Relaxed structures from a DFT study of Si on P's site at the P core of the 30° Shockley partial in AlP (F-43m)

They can include metastable forms and reference structures, such as a clean host or a free molecule. Learned potentials proposed many of the starting structures, and made any amorphous part.

The defect in the dipole's cell (Al288P287Si, charge -1), relaxed in r2SCAN:
576
Lattice="20.7067 -18.9869 0.9243 19.6401 18.9869 -0.847 0 0 15.4947" pbc="T T T"
P 12.068 9.088 -0.364
Al 27.746 9.858 -0.302
P 16.601 5.923 -0.2
P 23.321 5.91 -0.172
Al 18.842 6.705 -0.169
Al 25.551 6.695 -0.226
P 18.817 9.074 -0.182
P 25.52 9.062 -0.228
Al 14.321 9.868 -0.248
Al 21.055 9.861 -0.179
P 14.346 12.243 -0.223
Al 16.597 13.031 -0.15
Al 23.291 13.023 -0.177
Al 23.39 3.542 -0.117
Al 16.666 3.556 -0.135
P 21.057 12.231 -0.144
P 16.66 15.402 -0.063
P 23.314 15.393 -0.102
Al 14.692 0.402 0.038
Al 21.28 0.385 0.025
Al 18.913 16.208 -0.044
P 12.533 -0.443 0.128
Al 25.948 -2.759 0.215
Al 12.546 -2.819 0.273
P 28.295 -6.701 0.369
Al 10.357 -6.076 0.448
P 10.388 -3.751 0.445
P 30.561 -3.471 0.36
Al 30.541 -5.865 0.457
P 8.107 -6.781 0.578
Al 5.894 -2.788 0.673
Al 32.832 -2.721 0.792
P 5.95 -0.406 0.837
Al 3.788 0.42 0.914
P 39.803 -0.404 1.026
Al 37.587 0.395 1.089
P 33.002 -0.366 1.177
P 4.09 2.785 1.159
Al 6.366 3.562 1.231
P 6.418 5.937 1.331
Al 33.314 3.613 1.415
P 33.352 5.976 1.454
Al 8.68 6.691 1.499
P 11.033 2.717 1.611
P 31.087 2.917 1.569
P 13.217 5.921 1.647
Al 28.886 6.752 1.599
P 28.873 9.108 1.618
Al 10.942 9.902 1.552
P 9.271 -0.601 1.66
Al 13.269 3.547 1.722
P 26.674 5.921 1.705
Al 15.464 6.707 1.725
P 15.45 9.08 1.701
Al 24.405 9.856 1.715
P 24.398 12.224 1.746
P 29.002 -0.42 1.847
P 17.798 2.76 1.823
P 24.511 2.755 1.825
Al 20.033 3.546 1.834
Al 26.733 3.549 1.759
P 19.967 5.915 1.775
Al 22.202 6.701 1.764
P 22.172 9.07 1.755
Al 17.695 9.866 1.753
P 17.71 12.238 1.788
Al 19.952 13.031 1.803
Al 24.647 0.386 1.934
P 20.004 15.403 1.887
Al 22.244 16.209 1.86
P 15.726 -0.399 2.027
P 22.423 -0.407 1.965
Al 11.367 0.385 1.991
Al 17.945 0.395 1.98
P 18.091 -16.215 2.129
Al 20.326 -15.418 2.089
P 20.327 -3.559 2.102
Al 15.85 -2.768 2.132
Al 22.562 -2.773 2.105
P 20.391 -13.042 2.168
Al 22.632 -12.252 2.177
Al 15.939 -12.238 2.224
P 15.942 -9.869 2.249
P 22.654 -9.877 2.203
Al 18.173 -9.085 2.204
Al 24.899 -9.094 2.243
P 18.151 -6.715 2.188
P 24.891 -6.72 2.215
Al 20.385 -5.929 2.17
P 13.634 -3.573 2.229
P 27.095 -3.557 2.19
Al 29.336 -2.733 2.227
Al 31.062 0.643 2.169
Al 13.675 -5.945 2.269
Al 27.137 -5.927 2.283
Al 9.231 -2.906 2.312
P 29.409 -9.905 2.381
Al 11.47 -9.112 2.376
P 11.457 -6.751 2.406
P 31.668 -6.694 2.424
Al 6.986 -5.981 2.517
Al 33.929 -5.935 2.628
P 7.002 -3.619 2.567
Al 7.249 0.39 2.639
P 33.982 -3.563 2.713
Al 36.253 -2.78 2.805
P 2.748 -0.402 2.866
Al 0.538 0.402 2.923
P 36.462 -0.412 3.003
Al 34.243 0.364 3.101
P 7.544 2.721 3.152
P 34.39 2.757 3.318
Al 32.24 6.743 3.411
Al 9.824 3.462 3.482
Al 30.033 3.673 3.542
P 9.819 5.86 3.464
P 29.995 6.022 3.529
P 12.066 9.082 3.511
Al 12.063 6.693 3.563
Al 25.556 6.709 3.644
P 25.526 9.078 3.643
Al 14.317 9.87 3.627
Al 27.753 9.879 3.564
P 14.41 2.755 3.697
P 27.854 2.755 3.686
Al 16.658 3.544 3.744
P 16.596 5.915 3.675
P 23.326 5.916 3.699
Al 18.84 6.702 3.706
P 18.818 9.074 3.691
Al 21.058 9.864 3.696
P 14.338 12.247 3.652
P 21.068 12.237 3.729
Al 16.589 13.031 3.726
Al 23.305 13.031 3.699
Al 27.963 0.369 3.819
P 21.164 2.756 3.779
Al 23.39 3.547 3.753
P 16.644 15.403 3.818
P 23.359 15.408 3.771
Al 18.894 16.205 3.834
P 19.088 -0.404 3.91
P 25.739 -0.407 3.901
Al 14.548 0.394 3.934
Al 21.304 0.389 3.891
P 21.433 -16.209 4.021
Al 23.684 -15.417 4.027
Al 19.203 -2.771 4.031
P 12.298 -0.41 4.05
Al 16.973 -15.424 4.078
P 17.038 -13.045 4.147
P 23.75 -13.04 4.116
Al 19.272 -12.253 4.111
P 19.288 -9.877 4.139
Al 21.526 -9.089 4.136
P 21.51 -6.716 4.116
Al 17.033 -5.933 4.127
Al 23.753 -5.932 4.138
P 16.98 -3.564 4.065
P 23.698 -3.563 4.063
Al 25.939 -2.766 4.096
Al 26 -12.251 4.18
P 26.033 -9.872 4.195
Al 14.827 -9.093 4.198
P 14.808 -6.726 4.189
P 28.298 -6.697 4.243
P 30.573 -3.46 4.229
Al 12.495 -2.778 4.153
P 12.603 -9.887 4.283
Al 28.285 -9.085 4.295
Al 10.311 -5.928 4.33
Al 30.545 -5.86 4.329
P 10.267 -3.527 4.343
P 8.098 -6.744 4.442
Al 5.963 -2.794 4.548
P 6.222 -0.417 4.64
Al 32.866 -2.75 4.655
Al 3.959 0.392 4.769
Al 31.124 0.643 4.762
P 39.746 -0.405 4.909
Al 37.532 0.397 4.978
P 4.12 2.766 5.027
P 33.191 -0.428 5.07
Al 6.385 3.541 5.085
P 6.427 5.922 5.188
Al 33.336 3.62 5.281
P 33.359 5.981 5.332
Al 8.683 6.687 5.367
Al 10.941 9.902 5.424
P 10.989 2.687 5.508
P 31.129 2.898 5.456
P 13.204 5.902 5.525
Al 28.881 6.76 5.478
P 28.87 9.114 5.486
Al 13.246 3.523 5.605
Al 26.724 3.552 5.609
P 19.969 5.914 5.648
P 26.67 5.924 5.573
Al 15.455 6.697 5.598
Al 22.204 6.699 5.637
P 15.446 9.072 5.572
P 22.171 9.068 5.628
Al 17.693 9.862 5.625
Al 24.404 9.852 5.59
P 24.394 12.218 5.626
P 17.805 2.76 5.695
P 24.503 2.756 5.694
Al 20.038 3.546 5.707
P 17.711 12.234 5.657
Al 19.953 13.03 5.674
P 20.008 15.402 5.75
Al 22.248 16.212 5.725
P 15.747 -0.405 5.841
P 22.402 -0.409 5.85
P 29.181 -0.357 5.752
Al 17.959 0.394 5.824
Al 24.618 0.387 5.818
P 18.077 -16.214 6.002
Al 20.316 -15.416 5.965
P 20.386 -13.041 6.041
Al 22.627 -12.248 6.05
Al 20.383 -5.929 6.048
P 20.323 -3.56 5.984
Al 15.852 -2.774 5.99
Al 22.557 -2.775 5.983
Al 15.944 -12.234 6.099
P 15.943 -9.866 6.13
P 22.654 -9.873 6.075
Al 18.174 -9.084 6.082
Al 24.899 -9.083 6.119
P 18.15 -6.713 6.069
P 24.898 -6.708 6.089
Al 13.68 -5.951 6.126
P 13.638 -3.582 6.066
P 27.119 -3.536 6.061
Al 29.366 -2.697 6.1
Al 11.243 0.373 6.058
Al 11.47 -9.117 6.219
P 11.46 -6.759 6.216
Al 27.147 -5.912 6.156
P 29.409 -9.908 6.252
P 31.665 -6.695 6.298
Al 6.982 -5.993 6.403
Al 9.2 -2.899 6.399
Al 33.925 -5.934 6.511
P 6.979 -3.635 6.479
P 33.97 -3.562 6.609
Al 36.239 -2.774 6.689
P 2.772 -0.396 6.676
Al 7.121 0.413 6.698
Al 0.555 0.402 6.754
P 36.422 -0.404 6.913
P 9.219 -0.586 7.046
Al 34.204 0.415 7.036
P 7.506 2.753 7.042
P 34.394 2.787 7.203
P 9.811 5.871 7.34
Al 32.233 6.755 7.285
Al 9.799 3.478 7.371
Al 30.009 3.632 7.392
P 29.999 5.994 7.393
Al 12.059 6.696 7.437
P 12.066 9.084 7.383
Al 27.745 9.859 7.437
P 27.824 2.779 7.55
P 16.601 5.923 7.547
Al 25.552 6.696 7.52
P 25.52 9.062 7.517
Al 14.319 9.866 7.5
P 14.345 12.241 7.523
Al 27.985 0.415 7.636
P 14.432 2.759 7.566
Al 23.39 3.542 7.63
Al 16.668 3.556 7.613
P 23.321 5.91 7.575
Al 18.843 6.705 7.578
P 18.816 9.074 7.565
Al 21.055 9.861 7.57
P 21.056 12.23 7.604
Al 16.595 13.029 7.597
Al 23.29 13.021 7.576
P 23.311 15.39 7.649
P 25.766 -0.398 7.748
P 21.161 2.753 7.656
P 16.658 15.401 7.683
Al 18.91 16.206 7.706
P 19.053 -0.401 7.793
Al 14.696 0.403 7.785
Al 21.28 0.385 7.774
P 21.438 -16.21 7.886
Al 23.692 -15.42 7.896
P 16.961 -3.557 7.943
P 23.706 -3.558 7.935
Al 19.189 -2.769 7.908
P 12.538 -0.443 7.871
Al 16.981 -15.417 7.959
P 17.042 -13.041 8.023
P 23.752 -13.043 7.979
Al 19.275 -12.251 7.987
Al 26.003 -12.259 8.043
P 19.292 -9.876 8.013
Al 21.53 -9.088 8.01
P 21.516 -6.715 7.989
Al 17.021 -5.928 8.004
Al 23.757 -5.928 8.012
Al 12.549 -2.819 8.021
Al 25.948 -2.759 7.963
P 26.033 -9.878 8.062
Al 14.815 -9.086 8.074
P 14.79 -6.716 8.069
P 28.295 -6.702 8.116
P 30.561 -3.471 8.107
P 12.583 -9.864 8.16
Al 28.284 -9.09 8.166
Al 10.359 -6.077 8.196
Al 30.541 -5.865 8.204
P 10.392 -3.753 8.205
P 8.107 -6.779 8.309
Al 5.891 -2.792 8.432
Al 32.832 -2.721 8.54
P 5.947 -0.411 8.534
Al 3.789 0.417 8.68
P 39.797 -0.405 8.768
Al 37.584 0.395 8.833
P 33.002 -0.366 8.924
P 4.092 2.782 8.912
Al 6.367 3.563 8.973
P 6.415 5.939 9.067
Al 33.314 3.613 9.163
P 33.352 5.977 9.203
Al 8.678 6.689 9.247
P 9.253 -0.588 9.316
P 31.086 2.918 9.317
Al 28.885 6.755 9.345
Al 10.941 9.902 9.299
P 11.031 2.716 9.357
P 13.216 5.919 9.395
P 15.449 9.078 9.448
P 28.87 9.112 9.362
Al 13.266 3.546 9.468
Al 26.733 3.549 9.506
P 19.965 5.912 9.522
P 26.674 5.922 9.451
Al 15.463 6.706 9.472
Al 22.201 6.698 9.511
P 22.169 9.065 9.502
Al 17.694 9.864 9.5
Al 24.403 9.851 9.462
P 17.708 12.236 9.535
P 24.395 12.214 9.494
P 29.003 -0.42 9.595
P 17.796 2.759 9.572
P 24.511 2.755 9.572
Al 20.032 3.544 9.582
Al 19.95 13.029 9.552
P 20.003 15.4 9.633
Al 22.245 16.21 9.62
P 22.423 -0.407 9.714
Al 11.35 0.379 9.722
Al 17.94 0.394 9.729
Al 24.647 0.387 9.681
Al 20.326 -15.418 9.839
P 15.719 -0.398 9.778
P 18.09 -16.215 9.875
P 20.391 -13.043 9.913
Al 22.633 -12.253 9.922
P 22.654 -9.878 9.948
P 18.151 -6.715 9.936
Al 20.385 -5.929 9.919
P 20.327 -3.559 9.851
P 27.095 -3.557 9.938
Al 15.846 -2.768 9.882
Al 22.562 -2.773 9.853
Al 31.062 0.643 9.917
Al 15.938 -12.238 9.972
P 15.942 -9.869 9.997
Al 18.173 -9.085 9.953
Al 24.899 -9.094 9.992
P 24.891 -6.72 9.963
Al 13.67 -5.941 10.018
Al 27.137 -5.927 10.03
P 13.629 -3.569 9.981
Al 9.2 -2.884 10.049
Al 29.336 -2.732 9.975
P 29.409 -9.906 10.127
Al 11.467 -9.107 10.126
P 11.451 -6.745 10.16
P 31.668 -6.694 10.171
Al 6.985 -5.995 10.253
P 6.994 -3.65 10.306
Al 33.929 -5.935 10.375
Al 7.272 0.403 10.351
P 33.983 -3.563 10.46
Al 36.253 -2.78 10.552
P 2.734 -0.403 10.617
P 36.463 -0.413 10.75
Al 0.536 0.4 10.664
Al 34.244 0.364 10.848
P 7.553 2.751 10.874
P 34.391 2.757 11.065
Al 9.817 3.475 11.224
P 9.825 5.871 11.211
Al 32.239 6.745 11.159
Al 30.033 3.676 11.289
P 29.993 6.025 11.276
Al 12.065 6.699 11.311
P 12.069 9.086 11.258
Al 27.752 9.881 11.312
P 14.403 2.753 11.445
P 27.854 2.756 11.433
P 16.593 5.911 11.422
P 23.326 5.915 11.447
Al 25.555 6.708 11.392
P 18.813 9.067 11.438
P 25.526 9.075 11.39
Al 14.319 9.872 11.374
Al 21.052 9.855 11.443
P 14.339 12.249 11.4
Al 23.293 13.018 11.447
P 21.163 2.755 11.526
Al 16.652 3.541 11.491
Al 23.389 3.545 11.501
Al 18.836 6.697 11.453
P 21.059 12.223 11.477
Al 16.59 13.032 11.474
P 23.349 15.376 11.519
P 25.74 -0.407 11.648
Al 21.302 0.388 11.639
Al 27.964 0.369 11.566
P 16.645 15.404 11.565
Al 18.896 16.206 11.582
P 19.086 -0.405 11.658
Al 14.526 0.392 11.681
P 21.432 -16.21 11.767
Al 16.974 -15.425 11.825
Al 23.683 -15.412 11.784
P 16.977 -3.564 11.812
P 23.698 -3.564 11.811
Al 19.201 -2.772 11.779
Al 25.939 -2.766 11.844
P 12.267 -0.405 11.799
P 17.039 -13.046 11.895
P 23.75 -13.035 11.859
Al 19.274 -12.254 11.859
Al 26.003 -12.256 11.928
P 19.289 -9.878 11.886
P 26.034 -9.875 11.941
Al 14.826 -9.091 11.946
Al 21.528 -9.09 11.883
P 14.805 -6.725 11.937
P 21.511 -6.717 11.863
Al 17.03 -5.932 11.875
Al 23.754 -5.933 11.887
Al 12.475 -2.772 11.9
P 12.601 -9.885 12.031
Al 28.285 -9.085 12.042
P 28.299 -6.696 11.99
P 30.573 -3.46 11.976
Al 10.297 -5.907 12.078
Al 30.545 -5.859 12.076
P 10.241 -3.5 12.091
P 8.092 -6.746 12.19
Al 5.955 -2.804 12.297
Al 32.867 -2.749 12.402
Si 6.292 -0.424 12.376
Al 4.006 0.391 12.505
Al 31.125 0.643 12.509
P 39.748 -0.405 12.657
Al 37.536 0.396 12.725
P 33.192 -0.428 12.818
P 4.108 2.782 12.778
Al 6.386 3.523 12.829
P 6.429 5.914 12.935
Al 33.337 3.619 13.028
P 33.36 5.981 13.079
Al 8.681 6.689 13.113
P 31.129 2.899 13.203
Al 28.88 6.763 13.226
P 28.868 9.117 13.237
Al 10.942 9.904 13.171
P 10.978 2.687 13.257
P 13.204 5.901 13.272
P 26.669 5.925 13.322
Al 15.454 6.696 13.345
P 15.446 9.071 13.32
Al 24.402 9.846 13.338
P 17.801 2.759 13.442
P 24.503 2.755 13.442
Al 13.236 3.52 13.352
Al 26.724 3.553 13.357
P 19.967 5.912 13.395
Al 22.202 6.696 13.384
P 22.169 9.063 13.376
Al 17.692 9.861 13.372
P 17.711 12.233 13.405
P 24.391 12.208 13.373
Al 19.953 13.03 13.419
P 29.182 -0.356 13.5
Al 20.036 3.544 13.454
P 20.011 15.403 13.498
Al 22.254 16.217 13.461
P 15.737 -0.405 13.585
P 22.402 -0.41 13.597
Al 17.952 0.393 13.569
Al 24.618 0.387 13.565
P 18.077 -16.215 13.749
Al 20.317 -15.418 13.712
P 20.324 -3.561 13.73
Al 15.845 -2.774 13.736
Al 22.557 -2.775 13.73
P 20.388 -13.042 13.788
Al 15.944 -12.234 13.846
Al 22.63 -12.247 13.796
P 22.655 -9.872 13.822
Al 18.175 -9.084 13.829
P 18.15 -6.714 13.815
P 24.9 -6.711 13.837
Al 20.384 -5.93 13.795
P 13.63 -3.578 13.809
P 27.12 -3.536 13.809
Al 29.366 -2.697 13.848
Al 11.21 0.37 13.826
P 15.943 -9.866 13.876
Al 24.902 -9.087 13.867
Al 13.674 -5.948 13.873
Al 27.147 -5.912 13.903
P 29.41 -9.906 13.999
Al 11.467 -9.112 13.965
P 11.453 -6.752 13.959
P 31.666 -6.693 14.045
Al 6.982 -6.007 14.162
P 6.97 -3.667 14.237
Al 9.165 -2.87 14.157
Al 33.926 -5.933 14.258
P 33.972 -3.561 14.357
Al 36.241 -2.774 14.437
P 2.771 -0.391 14.413
Al 0.563 0.4 14.503
Al 7.12 0.444 14.468
P 36.426 -0.404 14.663
Al 34.207 0.414 14.784
P 7.515 2.783 14.812
P 9.195 -0.571 14.881
P 34.395 2.786 14.951
Al 32.233 6.754 15.03
Al 9.798 3.491 15.121
Al 30.009 3.632 15.138
P 9.816 5.882 15.087
P 29.999 5.994 15.14
Al 12.062 6.701 15.183
P 14.43 2.759 15.313
P 27.824 2.779 15.297
Al 27.985 0.415 15.384
P 21.16 2.752 15.403
P 19.052 -0.401 15.537
P 25.766 -0.398 15.495
P 21.438 -16.209 15.634
Al 23.689 -15.409 15.634
Al 16.982 -15.418 15.706
P 23.753 -13.034 15.731
Al 19.276 -12.251 15.734
P 21.516 -6.716 15.737
Al 17.02 -5.928 15.749
P 16.96 -3.557 15.686
P 23.706 -3.559 15.682
Al 19.188 -2.769 15.653
P 17.043 -13.041 15.77
Al 26.009 -12.266 15.789
P 19.293 -9.877 15.76
P 26.035 -9.882 15.812
Al 14.816 -9.086 15.819
Al 21.531 -9.089 15.758
P 14.79 -6.716 15.812
Al 23.757 -5.929 15.759
P 12.583 -9.864 15.903
Al 28.285 -9.09 15.913
